DFT results

With r²SCAN+rVV10, we obtain for NaMnP (P4/nmm) a density of 3.27 g/cm³, an E_hull (compound itself excluded from the hull) of -145 meV per atom and an atomisation energy per atom of 3.41 eV/atom. Experiment gives it a density of 3.13 g/cm³ (Cu2Sb type, measured density).
Calculations on Li3BiO3 (P-3) with HSE06 yield a total magnetic moment per atom of 0.00 μB per atom.
Calculations on K5Ag3F12 (C2/m) with r2SCAN yield a density of 3.74 g/cm³, an E_hull (compound itself excluded from the hull) of 21 meV per atom and an atomisation energy per atom of 3.34 eV/atom.
With r2SCAN, we obtain for Gd2Ni2Pb (Cmmm) a ΔHf of -0.47 eV/atom.